Computed values

Calculations on Ge diffusion along the Σ9 (221)[1-10] STGB in fcc Cu with PBEsol (remark: the same calculation in r2SCAN missed its lab check) yield a [1-10] diffusion activation energy, migration plus any defect formation of 1.02 eV, a [11-4] diffusion activation energy, migration plus any defect formation of 1.06 eV, an activation energy difference relative to bulk diffusion, along the easiest direction of -0.85 eV and an Ea,gb(min) − Ea,bulk + ΔE_seg of -1.09 eV. Calculations on [Zn(C6H4N3)(H2O)5]⁺ in aqueous solution (octahedral, singlet, ligand bound by 1 ring N; ligand, in any protonation state: benzotriazole) with ωB97M-V/SMD//B3LYP-D4 with 12 explicit outer waters yield a combined IAO charge of all outer-sphere H2O molecules of 0.27 e. Calculations on NiCl* + * → Ni* + Cl* on Si-terminated NiSi2(111), with * a surface site with harmonic transition-state theory on RPBE//rev-vdW-DF2 yield a log10(k1/s⁻¹), forward step, T = 200 °C of 1.8, a log10(k1/s⁻¹), forward step, T = 300 °C of 3.7, a log10(k1/s⁻¹), forward step, T = 400 °C of 5.1 and a log10 of the reverse rate coefficient in s⁻¹ per surface site at 300 °C, for unit coverages of the reacting species of 1.6. Calculations on dissociative electron capture by gaseous SiFClBr to give SiClBr⁻ and atomic fluorine with B2GP-PLYP-D3(BJ)//ωB97X-D3(BJ) (remark: not checked against measurements) yield a thermochemical threshold at 0 K of 3.34 eV. Calculations on the gas-phase ion-pair formation e⁻ + TeCl(SMe) → TeCl⁻ + SMe⁺ + e⁻ with r2SCAN-D4//ωB97X-D3(BJ) (remark: not checked against measurements) yield a thermochemical threshold at 0 K of 9.04 eV. Calculations on the gas-phase addition WOCl4 + H2 → WH(OH)Cl4 with ωB97X-D3(BJ) yield an entropy change from separated reactants to the transition state on the singlet potential energy surface at 298 K and 1 bar of -111.1 J/(mol K) and a zero-point vibrational energy contribution to the enthalpy of activation from separated reactants along the singlet path of 11.0 kJ mol⁻¹. Calculations on the reaction Rh(acac)* → Rh(CH3C(O)CHC(CH2)O)* + H* on Si-terminated MnP-type RhSi(011) (axes b < a < c) (acac: acetylacetonate) with rev-vdW-DF2 (remark: the barrier may be too low, as DFT didn't follow the whole path) yield a stretched C-H bond length in the TS geometry (bond breaking) of 1.62 Å, a ν_imag of the transition state (magnitude, slab frozen) of 764 cm-1, a Q_ads^TS (Bader, net) of -1.51 e and a ZPVE correction to the forward barrier height of -0.13 eV. Calculations on the gas-phase dissociative ionization e⁻ + AlH(OMe)2 → Al(OMe)2⁺ + H + 2 e⁻ with PBE0-D3(BJ)//ωB97X-D3(BJ) (remark: not checked against measurements) yield a thermochemical threshold at 0 K of 10.41 eV. With PBEsol (partly with r2SCAN force constants) + T-matrix and Boltzmann transport, we obtain for V on In's site in bixbyite In2O3 (Ia-3) (C2-symmetric In site, charge +2, no free-carrier scattering, 1e20 defects/cm³) (remark: the same calculation in r2SCAN missed its lab check on dopants that give free carriers; the defect's scattering is probably a little low) a κL (300 K, boundary MFP 20 nm) of 3.13 W/(m K), a κL (300 K, boundary MFP 100 nm) of 5.02 W/(m K) and a κL (300 K, boundary MFP 1000 nm) of 8.40 W/(m K). Calculations on wurtzite-structure GaN containing 8.33 at.% calcium and 8.33 at.% germanium relative to total cations (stress-free, one quasi-random Ga40Ca4Ge4N48 cell) with LDA (remark: not checked against measurements) yield a static dielectric tensor component ε11 = ε22 at constant strain (3 ∥ c) of 10.29 and an ε∥(0) for E ∥ c at fixed strain of 11.34. Calculations on an In atom (bonded to 6 O at 2.10 to 2.55 Å) in amorphous mixed oxide of indium, gallium and zinc in the atomic proportions 5:1:6 (defect-free, quenched sample 1) with r2SCAN with semicore states (remark: such values missed their lab check, which had only other elements; a learned potential made the glass) yield a ¹¹⁵In nuclear quadrupole coupling constant (C_Q) of -247 MHz. Calculations on the reaction of [VO2(OH)2]⁻ with C6H6O2 in water to give [VO2(C6H5O2)(OH)]⁻ and H2O (ligand, in any protonation state: catecholate) with ωB97M-V/SMD//B3LYP-D4 with 12 explicit outer waters plus a DLPNO-CCSD(T) correction found without them (remark: not checked against measurements, and ωB97M-V/SMD's mean absolute error on binding constants is 1.8 log units; a large T1 diagnostic) yield a logarithmic equilibrium constant log K at 25 °C of 0.4. Calculations on gaseous SiI(NMe2)2 (name: bis(dimethylamido)iodosilicon) with ωB97X-D3(BJ) yield a r(Si-I) of 2.486 Å, a shortest central atom–ligand distance d(Si–N) of 1.714 Å, a maximum centre-to-ligand Si–N distance of 1.719 Å, a narrowest I–Si–N angle of 108 °, a maximum I-Si-N angle of 111 ° and a N–Si–N interatomic angle of 108 °. With RPBE, we obtain for a single Au adatom on bare θ-TaN(0001), ending in Ta (remark: the same calculation in r2SCAN+rVV10 missed its lab check on metal adatoms) an Eb of the adatom relative to the free atom (negative = bound) of -3.620 eV. Calculations on an O atom (bonded to 2 Ga and 1 Zn; 3.77 Å from the defect) at an O vacancy holding one H (charge +1; as H on metal; the missing O was bonded to 2 In and 1 Zn; nearest metals In at 2.1 Å, Zn at 2.5 Å, In at 2.6 Å, Zn at 2.9 Å and Zn at 3.7 Å) in reduced-density amorphous InGaZnO4 (ρ = 4.75 g cm⁻³) with LAK on r2SCAN geometries (remark: such values missed their lab check; a learned potential made the glass) yield a C_Q(¹⁷O) of 4.22 MHz. With PBEsol, we obtain for GaAs (F-43m) (in tension along [110], other stresses relaxed) (remark: not checked against measurements) an engineering strain at the peak of the tensile stress–strain curve of 20 %. With ωB97M-V//ωB97X-D3(BJ), we obtain for the gas-phase dissociation TiF3(NH3)⁺ → TiF2(NH3)⁺ + F (remark: not checked against measurements) an energy of dissociation at 0 K of 5.23 eV. With optB88-vdW//rev-vdW-DF2, we obtain for the elementary step HCO* + * → CO* + H* on Ru(10-11) (remark: the same calculation in rev-vdW-DF2 missed its lab check) an energy barrier for the surface reaction from the adsorbed initial state of 0.59 eV. With rev-vdW-DF2, we obtain for the surface reaction Al(C2H5)3Cl(ads) + Ta(CH3)3Cl(ads) → Ta(C2H5)(CH3)3Cl(ads) + Al(C2H5)2Cl(ads) on Al-terminated Al3Ta(110) (remark: this method missed its lab check; the barrier may be too low, as DFT didn't follow the whole path; a much lower path may exist; an earlier saddle may be higher) an activation barrier from reactants adsorbed at infinite separation of 1.89 eV. With LAK on r2SCAN geometries, we obtain for a Ga atom (bonded to 4 O at 1.79 to 1.87 Å) in amorphous In-Ga-Zn oxide (In:Ga:Zn = 1:1:2) (defect-free, quenched sample 1) (remark: such values missed their lab check; a learned potential made the glass) a ⁷¹Ga C_Q of 15.7 MHz. Calculations on AlMe2Cl adsorbed on Si0.5Ge0.5(100)-(2×1), with one H on each dimer atom (coverage 0.82 per nm², intact) with r2SCAN+rVV10 in VASP (remark: not checked against measurements; one random arrangement of the alloy; counts from the monomer, though the vapour can be largely dimers) yield a binding energy to the surface (negative if bound) of -0.67 eV. Calculations on a substrate-free ZrO2 film 6 cation layers thick, cut parallel to the (100) plane of the antipolar Pbca crystal (indexed on a 10.1 × 5.3 × 5.1 Å cell, with 1 HCl taken up on each face per 27 Å² cell) with r2SCAN+rVV10 (remark: not checked against measurements) yield a d_1,2 (cation layers numbered from the surface, mean of both surfaces) of 2.333 Å, a d_2,3 (cation layers numbered from the surface, mean of both surfaces) of 2.713 Å and a d_3,4 (cation layers numbered from the surface, mean of both surfaces) of 2.326 Å. With HSE06 on r2SCAN geometries, we obtain for β-Ga2O3 (C2/m) with Mo on 4.17% of the Ga sites (1.6×10²¹ cm⁻³) (periodic array of neutral dopants, site beside 6 O, at the undoped r2SCAN lattice, no spin-orbit coupling) (remark: not checked against measurements) an impurity potential seen by electrons 1.21 eV from EC at a crystal momentum transfer of 0.67 Å⁻¹ (rms matrix element × V_cell) of 48 eV Å³. With B3LYP-D4/C-PCM with no outer waters, we obtain for [Co(CH2N5)(H2O)5]²⁺ in aqueous solution (octahedral, quintet, ligand bound by 1 ring N; ligand, in any protonation state: 5-aminotetrazolate) (remark: a ligand is largely a radical, so the oxidation state is only formal) a largest harmonic vibrational wave number ν̃ of 3826 cm-1. Calculations on Zn_Al at the (111) CTB in Al (Fm-3m) with r2SCAN (VASP) yield a relaxation volume far from the fault of -1.1 Å3. Calculations on the sublimation Li8(OtBu)8(s) → Li8(OtBu)8(g) (molecular crystal, space group I-4, 1 formula unit per primitive cell) with rev-vdW-DF2 (remark: this method missed its lab check on differences between like compounds; probably too high, as the crystal has no thermal expansion or disorder; the crystal's structure is less sure, from a coarse mesh) yield a molar sublimation entropy Δ_subS_m(298 K, 1 bar) of 280 J/(mol K). Calculations on the etch step HF(g) → F (on 1 Ga) + H (on 1 O) (HF splitting its H-F bond, starting over Ga and O) on bare β-Ga2O3(010) (1.37 nm² cell) with r2SCAN+rVV10 (remark: the surface is metastable, as it has a lower form) yield a calculated thin-slab energy gap before the reaction step, taking surface states into account of 1.87 eV and a calculated Eg of the thin slab with adsorbed products, surface states included of 1.90 eV. Calculations on the gas-phase dissociative electron attachment e⁻ + (CF3CO)2O → CF3CO2⁻ + CF3CO (parent molecule: trifluoroacetic anhydride) with PBE0-D3(BJ)//ωB97X-D3(BJ) (remark: not checked against measurements) yield a thermochemical threshold at 0 K of -0.51 eV. With BEEF-vdW + harmonic transition-state theory on rescaled rev-vdW-DF2 geometries and vibrations, we obtain for near-surface diffusion of atomic H into the Mo(110) slab (the most weakly bound atom of an adsorbed layer of 14.3 H atoms/nm² (8 per cell), with the others left on the surface, from its most stable site on the surface to that up to 2.15 Å deep, no tunneling) (remark: not checked against measurements; rough, as the saddle is mainly a motion of other atoms; the saddle leads to a state with another adatom moved) a rate constant at 200 °C expressed as log₁₀(k/s⁻¹) of 0.5, a rate constant at 300 °C expressed as log₁₀(k/s⁻¹) of 2.7 and a rate constant at 400 °C expressed as log₁₀(k/s⁻¹) of 4.2. With ωB97X-D3(BJ), we obtain for the transition state of the gas-phase oxidative addition Ir(acac)(cod) + H2 → IrH2(acac)(cod) (singlet path; acac: acetylacetonate, cod: 1,5-cyclooctadiene) a magnitude of the imaginary vibrational frequency of 553 cm-1 and a q_Hirshfeld (first reactant fragment) of -0.01 e. Calculations on GaN (wurtzite), Sc content 25% of cation sites ((0001) film at +1% biaxial strain, one quasi-random Ga36Sc12N48 cell) with PBEsol (remark: not checked against measurements) yield a static dielectric tensor component ε11 = ε22 at constant strain (3 ∥ c) of 11.23 and an ε∥(0) for E ∥ c at fixed strain of 13.81. With scalar-relativistic Hartree-Fock, we obtain for the Cr–Pd pair (neutral atoms, isolated) (lowest electronic state found, head-on collision, by centre-of-mass energy) (remark: not checked against measurements) a minimum approach distance at an energy of 1000 eV of 0.601 Å and a minimum approach distance at an energy of 3000 eV of 0.4188 Å.